Computed values

| compound | case | method | remark | result |
|---|---|---|---|---|
| Cl stripping from SiCl3OC(CH3)(CHC(CH3)(O))* to SiCl2OC(CH3)(CHC(CH3)(O))* + Cl* on NiSi(010) with Ni/Si termination (axes b < a < c) | - | RPBE//rev-vdW-DF2 | a lower, chelated state may have been missed; may include a sideways shift of the top layer, which this method favours | forward barrier E_a,fwd, referenced to the adsorbed reactant 0.65 eV |
| β-Si3N4(0001) with 6.0 NH2/nm² and 6.0 NH/nm² | band of the antisymmetric N-H stretch of weakly hydrogen-bonded NH2 bonded to Si (3 modes per cell) at the reacting site before the step N-H* + Ru(EtCp)(dmpd) → N-Ru(EtCp)* + Hdmpd (dmpd = 2,4-dimethylpentadienyl), 1.5 nm² cell | rev-vdW-DF2 | not checked against measurements | out-of-plane IR intensity per cell 11 km/mol |